the Hf-V-W compound HfVW2 (No. 216) was studied in DFT-HSE06, where its bulk modulus equals 222 GPa.